r2SCAN+rVV10 gives the reaction O-H* + GeH4 → O-GeH3* + H2 on amorphous SiO2 with 4.1 OH per nm² (1.45 nm² cell) (remark: not checked against measurements; one patch of a glass that a learned potential made; the slab has a lower form) an E(adsorbed products) − E(separated reactants) of -0.29 eV, a reaction energy between isolated reactants and isolated products of -0.23 eV and a byproduct desorption energy, E_des of 0.06 eV.
r2SCAN gives N on O's site in amorphous InGaZnO4 of low density (5.24 g/cm³) (at an O site originally bonded to Ga at 1.87 Å, In at 2.11 Å, In at 2.15 Å) (remark: a learned potential made the glass; not checked against measurements, and a related check on crystals missed; one site in one model) an O vacancy filling energy relative to ½N2 (q = 0 empty, q = -1 filled, E_F at the CBM, negative if exothermic) of 0.11 eV and an O vacancy filling energy relative to ½N2 (q = +2 empty, q = -1 filled, E_F at the CBM, negative if exothermic) of -0.05 eV.